Simulation summary

1. cubic Co3Cu (Pm-3m), (111) facet, 4.1-Å-thick slab: PW91 calculated band gap 0.00 eV